iron monoboride, (001)-cut slab, thickness ≈ 7 Å, Ga substituted for the outermost B / PBE / work function: 4.25 eV
Ba₂SrSnHf₄O₁₂ (space group I4/mmm) / MACE-MPA-0 (machine-learned potential) / volume: 14.5 Å³/atom
Pb₆S₅Se (space group P2/m) / r2SCAN / lattice constant a: 7.357 Å / lattice constant b: 4.249 Å / lattice constant c: 10.41 Å
SnSiGe2 (space group P63mc), (10-10) surface, 3.6 Å film, hydrogen-capped / BLYP / theoretical band gap: 1.28 eV
InAl2P2As (space group Imm2), (010) surface, 12.0 Å film / HSE06@PBE / electron affinity: 4.20 eV
lithium tetrachlorogallate (space group C2/m), atomically thin sheet, 2-layer-thick film / HSE06@PBE / electron affinity: 4.19 eV
MoAsBr (space group R3m), atomically thin sheet, 4-layer-thick film / PBE+D3(BJ) (remark: doubtful) / work function: 5.72 eV
Pb₂SSe (space group P4/mmm) / PBE / lattice constant a: 4.327 Å / lattice constant c: 6.114 Å / density: 7.623 g/cm³ / mean distance to the nearest neighbour: 3.057 Å / shortest distance between two atoms: 3.057 Å